First-principles data

[r²SCAN] Al5 Ir9 Pt4 Zr2 (space group #123): ρ = 16.03 g/cm³, energy above the convex hull of competing phases = 86 meV atom⁻¹, cohesive energy per atom = 6.65 eV per atom, total density of states (TDOS) at E_F = 0.50 per eV per atom
[r²SCAN] Ca3 Ge1 O5 (space group #129): average volume per atom = 14.4 Å³ per atom